Computed values

| crystal | space group | case | functional | calculated minimum vertical band gap [eV] |
|---|---|---|---|---|
| orthorhombic Ti2N2O | Cmc21 | - | hybrid DFT (HSE06) | 3.328 |
| monoclinic BiAg2AsS4 | C2/m | - | hybrid DFT (HSE06) | 0.938 |
| trigonal HfZr2O6 | P-3m1 | at 10 GPa | DFT-PBE | 3.814 |
| tetragonal PbSnLi2I6 | P4/m | - | HSE06@PBE | 1.503 |
| InGaPAs | Pmm2 | - | GW (G₀W₀@PBE) | 0.981 |
| InGaSe2 | P-6m2 | +1.6% biaxial strain in the (0001) plane | HSE06@PBE | 0.914 |
| cubic SrF2 | Fm-3m | +2% biaxial strain in the (110) plane, other dimensions held | DFT-PBE | 6.894 |
| MgZnSSe | P3m1 | +3% biaxial strain in the (0001) plane | GW (G₀W₀@PBE) | 2.664 |